First-principles data

formula, symmetry, functional, lowest optical phonon at the zone centre (negative if imaginary) [cm⁻¹]
RuPt2Au, P4/mmm, PET-OMAD-S (machine-learned potential), 69.67